Calculations on intermetallic CaY2Cu in P4/mmm with DFT-HSE06 yield a density of electronic states g(E) within roughly 0.4 eV on either side of the Fermi level of 0.764 states/eV per atom.

Calculations on neutral interstitial nitrogen (N_{i}) in Sc2SnN (scandium tin nitride) in P63/mmc (simulation box of 32 atoms) with DFT-r2SCAN yield a density of electronic states g(E) within roughly 0.4 eV on either side of the Fermi level of 0.340 states/eV per atom.

Calculations on a substitutional gallium impurity at the silicon site (GaSi) (site 2 of 4) in WSi4C5 in P3m1 (sublattice concentration 1/16) with DFT-r2SCAN yield a density of electronic states g(E) within roughly 0.4 eV on either side of the Fermi level of 0.187 states/eV per atom.

Calculations on a substitutional zirconium impurity at the yttrium site (ZrY) in intermetallic Y2RuFe3 in P63/mmc (25% Zr-doped) with MS1 yield a density of electronic states g(E) within roughly 0.4 eV on either side of the Fermi level of 0.845 states/eV per atom, a spin polarisation of the electronic states near the Fermi level of -19.73 %, a total spin magnetic moment of the cell of 11.97 μ_B and a largest atomic spin magnetic moment of 2.218 μ_B.

With MS-PBEl, we obtain for neutral interstitial lanthanum (La_{i}) in intermetallic La2Pt3Zn4In in P-4m2 (simulation box of 30 atoms) a density of electronic states g(E) within roughly 0.4 eV on either side of the Fermi level of 0.540 states/eV per atom.

With DFT-r2SCAN, we obtain for a substitutional zinc impurity at the aluminum site (ZnAl) (12-fold site) in intermetallic ZrRhAl5 in P4/mmm (10% Zn-doped) a density of electronic states g(E) within roughly 0.4 eV on either side of the Fermi level of 0.246 states/eV per atom.

With DFT-HSE06, we obtain for intermetallic Fe8Pt6CoPd in P-1 (remark: doubtful: the cells may differ in a second way, such as a distortion that only some of them made, so their differences needn't come from the stated change) a density of electronic states g(E) within roughly 0.4 eV on either side of the Fermi level of 0.217 states/eV per atom and a spin polarisation of the electronic states near the Fermi level of -21.01 %.

Calculations on a substitutional cadmium impurity at the magnesium site (CdMg) in intermetallic MgRhZn in I4mm (sublattice concentration 1/9) with HISS yield a density of electronic states g(E) within roughly 0.4 eV on either side of the Fermi level of 0.208 states/eV per atom.

Calculations on a substitutional oxygen impurity at the nitrogen site (ON) (next to 4 Nb and 2 Zr) in ZrNbCN in Pmm2 (sublattice concentration 1/8) with MS-B86bl yield a density of electronic states g(E) within roughly 0.4 eV on either side of the Fermi level of 0.283 states/eV per atom.

Calculations on intermetallic Sr6IrRh in Amm2 with DFT-HSE06 yield a density of electronic states g(E) within roughly 0.4 eV on either side of the Fermi level of 0.498 states/eV per atom.

Calculations on Hf3GaC (hafnium gallium carbide) in Cmcm with DFT-HSE06 yield a density of electronic states g(E) within roughly 0.4 eV on either side of the Fermi level of 0.399 states/eV per atom.

With DFT-HSE06, we obtain for a substitutional aluminum impurity at the gallium site (AlGa) in intermetallic Ca3Pt4Ga4 in I-42m (sublattice concentration 1/12) a density of electronic states g(E) within roughly 0.4 eV on either side of the Fermi level of 0.265 states/eV per atom.

Calculations on LaPd4Zn7Ga in Cm (far pair) with DFT-r2SCAN (remark: doubtful: the cells may differ in a second way, such as a distortion that only some of them made, so their differences needn't come from the stated change) yield a density of electronic states g(E) within roughly 0.4 eV on either side of the Fermi level of 0.441 states/eV per atom.

With DFT-HSE06, we obtain for a substitutional molybdenum impurity at the vanadium site (Mo_{V}) in V2GaC (vanadium gallium carbide) in P63/mmc (sublattice concentration 1/16) a density of electronic states g(E) within roughly 0.4 eV on either side of the Fermi level of 0.401 states/eV per atom.

With DFT-HSE06, we obtain for a neutral palladium vacancy defect (Va_{Pd}) in V2Pd2C (vanadium palladium carbide) in R-3m (simulation box of 35 atoms) a density of electronic states g(E) within roughly 0.4 eV on either side of the Fermi level of 0.644 states/eV per atom.

Calculations on a neutral Sn vacancy (site 3 of 3) in Sn3Ge4 in P-1 (28-atom cell) with DFT (LDA) yield a density of electronic states g(E) within roughly 0.4 eV on either side of the Fermi level of 0.258 states/eV per atom.

Calculations on a neutral C interstitial in Ti2CGe in R-3m (28-atom cell) with DFT-r2SCAN yield a density of electronic states g(E) within roughly 0.4 eV on either side of the Fermi level of 0.490 states/eV per atom.

Calculations on a neutral hydrogen interstitial defect (H_{i}) in Sn5Si2Ge7 in R3m (simulation box of 42 atoms) with DFT (LDA) yield a density of electronic states g(E) within roughly 0.4 eV on either side of the Fermi level of 0.165 states/eV per atom.

With DFT (LDA), we obtain for Pt substituting for Ni (next to 12 Ni) in CoNi7 in Fm-3m (1 in 28) a density of electronic states g(E) within roughly 0.4 eV on either side of the Fermi level of 1.422 states/eV per atom, a spin polarisation of the electronic states near the Fermi level of -63.40 %, a total spin magnetic moment of the cell of 24.05 μ_B and a largest atomic spin magnetic moment of 1.722 μ_B.

Calculations on intermetallic Rh3Cu3Ag in Cmcm with DFT-r2SCAN yield a density of electronic states g(E) within roughly 0.4 eV on either side of the Fermi level of 0.927 states/eV per atom and a mixing enthalpy with respect to I4/mmm Rh3Cu4 and I4/mmm Rh3Ag4 of 34.32 meV atom⁻¹.

With vdW-DF-C09, we obtain for intermetallic Ca4Pt2Pd in R-3m a density of electronic states g(E) within roughly 0.4 eV on either side of the Fermi level of 0.314 states/eV per atom.

With r²SCAN+rVV10, we obtain for a neutral silicon vacancy defect (VSi) in Co6BSi2 in P-62m (simulation box of 27 atoms) a density of electronic states g(E) within roughly 0.4 eV on either side of the Fermi level of 0.745 states/eV per atom, a spin polarisation of the electronic states near the Fermi level of -59.24 %, a total spin magnetic moment of the cell of 23.43 μ_B and a largest atomic spin magnetic moment of 1.582 μ_B.

With vdW-DF2, we obtain for a substitutional cadmium impurity at the iron site (CdFe) in Ruddlesden-Popper Sr3Fe2O6 in I4/mmm (sublattice concentration 1/8) (remark: not the ground state) a density of electronic states g(E) within roughly 0.4 eV on either side of the Fermi level of 0.447 states/eV per atom, a total spin magnetic moment of the cell of 29.66 μ_B and a largest atomic spin magnetic moment of 3.392 μ_B.

Calculations on Te substituting for Bi in Ba5Bi3 in P63/mcm (1 in 12) with r²SCAN+rVV10+SOC yield a density of electronic states g(E) within roughly 0.4 eV on either side of the Fermi level of 0.440 states/eV per atom.